Calculated properties

Q: What does r2SCAN+rVV10 give for ZrCp(NMe2)3 adsorbed on amorphous HfO2 with 6.7 F per nm² (non-dissociative adsorption, θ = 0.84 nm⁻²) (remark: one small patch, and a learned potential made the glass; the surface is metastable, as it has a lower form)?
A: The shortest bond length between an N atom of the adsorbate and an Hf atom of the surface is 2.44 Å, the shortest bond length between an Zr atom of the adsorbate and an F atom of the surface is 2.27 Å, the largest Δr(Zr–N) upon adsorption is 0.218 Å, the largest Δr(Zr–C) upon adsorption is 0.052 Å and the largest Δr(C–N) upon adsorption is 0.036 Å.